{"compound": "a-Si2N2O with coverages of 1.7 nm⁻² for NH2, 3.4 nm⁻² for OH and 3.4 nm⁻² for NH", "system": "etch step (*N)(*O)2Si(NH2) + HF(g) + H2O(g) → (*N)(*O)2SiF + H2O(g) + NH3(g) (HF replacing NH2, with H2O as the proton's relay), Si site, starting coordination 2 O (1.63, 1.64 Å) + 2 N (1.71, 1.72 Å), rupture of the 1.71 Å bond, lateral cell area 1.18 nm²", "method": "r2SCAN+rVV10", "remark": "this method missed its lab check on barriers; its edge-sharing tetrahedra may be unusually reactive; one patch of a glass that a learned potential made; one site of one small amorphous model; the surface is metastable, as it has a lower form", "activation energy from the adsorbed state [eV]": 0.39, "energy of the transition state with respect to the infinitely separated reactants [eV]": -1.07, "activation energy of the reverse reaction starting from the adsorbed products [eV]": 1.10, "ΔE_overall (maximum of later-state minus earlier-state energy, incl. desorption) [eV]": 1.25}